Simulation summary

Task: estimate the LAK on r2SCAN geometries result for an O atom (bonded to 2 Ga and 1 Zn; to 2 Ga and 2 Zn without the defect; 3.46 Å from the defect) at interstitial H (charge +1; as a hydroxyl; nearest metals Ga at 2.4 Å, Zn at 2.4 Å, Ga at 2.7 Å, Ga at 2.7 Å and Zn at 2.9 Å) in amorphous Ga-Zn oxide (Ga:Zn = 1:1) (remark: such values missed their lab check; a learned potential made the glass; includes a lasting rearrangement of the glass).
Answer: quadrupole coupling C_Q of ¹⁷O 4.76 MHz

Q: What does r2SCAN give for an O atom (bonded to 4 Zn; 3.89 Å from the defect) at an O vacancy (charge +2; the missing O was bonded to 4 Zn; nearest metals Zn at 1.5 Å, Zn at 1.9 Å, Zn at 2.8 Å, Zn at 2.9 Å and Zn at 3.0 Å) in amorphous In-Zn oxide (In:Zn = 1:3) (remark: such values missed their lab check; a learned potential made the glass; includes a lasting rearrangement of the glass)?
A: The quadrupole coupling C_Q of ¹⁷O is 1.24 MHz and the field-gradient asymmetry η is 0.53.

Q: What does r2SCAN give for an O atom (bonded to 3 Ga; 2.76 Å from the defect) at an O vacancy (charge 0; the missing O was bonded to 2 In and 1 Ga; nearest metals Ga at 1.6 Å, In at 1.7 Å, In at 2.7 Å, In at 2.9 Å and Ga at 3.4 Å) in a-In-Ga-O (cation ratio In:Ga = 1:2) (remark: such values missed their lab check; a learned potential made the glass; the sign means little, as η is near 1)?
A: The quadrupole coupling C_Q of ¹⁷O is -4.53 MHz and the field-gradient asymmetry η is 0.96.

Task: estimate the r2SCAN result for an O atom (bonded to 2 In and 2 Zn; 3.99 Å from the defect) at an O vacancy with one H 2.6 Å away (charge -1; as H on metal; the missing O was bonded to 1 In, 1 Ga and 1 Zn; the metals nearest to the vacant site are In at 1.5 Å, Ga at 1.6 Å, Ga at 2.6 Å, Ga at 3.5 Å and Ga at 3.6 Å) in amorphous InGaZnO4 (a-InGaZnO4) (remark: such values missed their lab check; a learned potential made the glass; the structure isn't a minimum in HSE06; metals trap two of the electrons, and in HSE06 such forms are almost never as stable as charge +1).
Answer: quadrupole coupling C_Q of ¹⁷O 2.17 MHz and field-gradient asymmetry η 0.09

Q: What does HSE06 on r2SCAN geometries give for an O atom (bonded to 2 In and 1 Ga; 3.05 Å from the defect) at interstitial H (charge +1; as a hydroxyl; nearest metals Ga at 2.3 Å, Ga at 2.5 Å, In at 2.7 Å, In at 2.8 Å and Ga at 3.3 Å) in a-In-Ga-O (cation ratio In:Ga = 1:1) (remark: such values missed their lab check; a learned potential made the glass; includes a lasting rearrangement of the glass)?
A: The quadrupole coupling C_Q of ¹⁷O is 5.76 MHz.

Task: estimate the LAK on r2SCAN geometries result for an O atom (bonded to 2 In and 1 Ga; to 3 In and 1 Ga without the defect; 2.51 Å from the defect) at interstitial H (charge -1; as a hydroxyl; nearest metals Ga at 2.4 Å, Ga at 2.5 Å, In at 2.6 Å, Ga at 2.7 Å and In at 2.9 Å) in amorphous InGaZnO_x (In/Ga/Zn molar ratio 2/3/1) (remark: such values missed their lab check; a learned potential made the glass; it may ionize in a larger cell; metals trap two of the electrons, and in HSE06 such forms are almost never as stable as charge +1).
Answer: quadrupole coupling C_Q of ¹⁷O 4.95 MHz

Task: estimate the r2SCAN result for an O atom (bonded to 3 In and 1 Zn; 2.84 Å from the defect) at two interstitial H from a split H2 (charge 0; as one H on metal and a hydroxyl; the metals nearest to either H are Zn at 1.6 Å, Zn at 1.7 Å, In at 2.6 Å, Zn at 2.6 Å and In at 2.6 Å) in a-In-Zn-O (cation ratio In:Zn = 2:1) (remark: such values missed their lab check; a learned potential made the glass).
Answer: quadrupole coupling C_Q of ¹⁷O -3.25 MHz and field-gradient asymmetry η 0.68

Task: estimate the r2SCAN result for an O atom (bonded to 1 In, 1 Ga and 1 Zn; 1.99 Å from the defect) at interstitial H (charge -1; as a hydroxyl; nearest metals Zn at 2.4 Å, Zn at 2.4 Å, Zn at 2.5 Å, Zn at 2.8 Å and In at 2.9 Å) in amorphous InGaZnO_x (In/Ga/Zn molar ratio 1/1/2) (remark: such values missed their lab check; a learned potential made the glass; it may ionize in a larger cell; metals trap two of the electrons, and in HSE06 such forms are almost never as stable as charge +1; includes a lasting rearrangement of the glass).
Answer: quadrupole coupling C_Q of ¹⁷O 4.61 MHz and field-gradient asymmetry η 0.66

Task: estimate the r2SCAN result for an O atom (bonded to 4 In at 2.08 to 2.29 Å) (the higher in coupling of 2 such) in amorphous In2O3 (defect-free, quenched sample 6) (remark: such values missed their lab check; a learned potential made the glass).
Answer: quadrupole coupling C_Q of ¹⁷O 2.28 MHz and field-gradient asymmetry η 0.87

Q: What does HSE06 on r2SCAN geometries give for an O atom (bonded to 1 In, 1 Ga and 2 Zn; 2.54 Å from the defect) at an O vacancy with one H 3.9 Å away (charge -1; as H on metal; the missing O was bonded to 1 Ga and 3 Zn; the metals nearest to the vacant site are Ga at 1.6 Å, Zn at 1.6 Å, Ga at 2.0 Å, Ga at 3.2 Å and Ga at 3.3 Å) in amorphous InGaZnO_x (In/Ga/Zn molar ratio 1/3/2) (remark: such values missed their lab check; a learned potential made the glass; it may ionize in a larger cell; metals trap two of the electrons, and in HSE06 such forms are almost never as stable as charge +1; the sign means little, as η is near 1)?
A: The quadrupole coupling C_Q of ¹⁷O is -3.39 MHz.

Q: What does HSE06 on r2SCAN geometries give for an O atom (bonded to 2 Ga and 1 Zn; 2.62 Å from the defect) at an O vacancy holding one H (charge +1; as H on metal; the missing O was bonded to 2 Ga and 1 Zn; nearest metals Ga at 2.1 Å, Zn at 2.4 Å, Ga at 2.5 Å, Ga at 2.6 Å and Zn at 3.2 Å) in a-Ga-Zn-O (cation ratio Ga:Zn = 2:1) (remark: such values missed their lab check; a learned potential made the glass)?
A: The quadrupole coupling C_Q of ¹⁷O is 5.43 MHz.

Task: estimate the r2SCAN result for an O atom (neighbours Zn at 1.93 Å (which has 4 O), Zn at 1.98 Å (4 O), Zn at 2.05 Å (5 O), Zn at 2.15 Å (4 O); 2.5 Å from the defect) at interstitial H (charge -1; as H on metal; nearest metals Zn at 1.6 Å, Zn at 1.7 Å, Zn at 2.0 Å, Zn at 2.7 Å and Zn at 3.4 Å) in a-Ga-Zn-O (cation ratio Ga:Zn = 1:2) (remark: such values missed their lab check; a learned potential made the glass; usually not the lowest form at this charge).
Answer: quadrupole coupling C_Q of ¹⁷O -3.07 MHz and field-gradient asymmetry η 0.85